r²SCAN run on α-quartz SiO2 (P3221), Re on Si's site, net spin 4 μB at charge -1 and 3 μB at charge -2, in a metastable form at charge -2 (remark: the spin is unsure; a lower electronic state was found; one vibration describes it poorly; such barriers missed their lab check, and real ones can be far lower) finished: classical capture barrier from the configuration-coordinate curves (electron capture at charge -1) = 0.42 eV
DD-r2SCAN run on monoclinic hafnium oxide, Hfᵢ, total spin moment of 1 μB in the +3 charge state and 0 μB in the +2 charge state (remark: such barriers missed their lab check, and real ones can be far lower) finished: classical capture barrier from the configuration-coordinate curves (electron capture at charge +3) = 0.87 eV, Marcus capture barrier (electron capture at charge +3) = 0.43 eV